Calculations on Ti6BSi2 [P-62m] (-0.8% biaxial strain in the (0001) plane) with PBEsol yield an average DOS within approximately ±0.2 eV of the Fermi level of 0.665 states/eV per atom, a strain energy of 1.808 meV per atom and a mean biaxial stress (tension positive) of -2.583 GPa.
With GLLB-SC, we obtain for Ge$_{3}$Sc$_{2}$Se$_{3}$Te$_{3}$ [C2/m, #12] a computed minimum vertical band gap of 1.042 eV.
Calculations on B$_{3}$N$_{2}$P [Imm2, #44] (-1.6% axial strain in the [100] direction) with r2SCAN yield a volume of 7.6 A^3/atom.
Calculations on TaNbC$_{2}$ (tantalum niobium carbide) [R$\bar{3}$m, #166] (-1.5% isotropic strain within the (0001) plane) with PET-MAD-S 1.6 (machine-learned potential) yield a volume of 11.1 A^3/atom.
As measured, ZrSiO4 (body-centred tetragonal, I41/amd) has a band gap of 6.5 eV (approximate). Calculations on zirconium orthosilicate [F$\bar{4}$3m, #216] with r2SCAN yield a computed energy band gap of 5.43 eV.
Calculations on β-molybdenum digermanide with PBEsol yield an average DOS within approximately ±0.2 eV of the Fermi level of 0.232 states/eV per atom and a Fermi velocity averaged over the Fermi surface of 3.917 10⁵ m/s.
With PBEsol, we obtain for α-quartz-type aluminum orthophosphate (-1.5% axial strain in the [11$\bar{2}$0] direction) (remark: doubtful) a directionally averaged hole effective mass (harmonic mean) of 3.876 m_e.
With rigid-ion Morse (force field), we obtain for Sn$_{3}$SiO$_{8}$ [R$\bar{3}$, #148] (+2.4% equibiaxial strain in (0001), other strain components zero) a strain energy of 21.76 meV per atom and a mean biaxial stress (tension positive) of 13.26 GPa.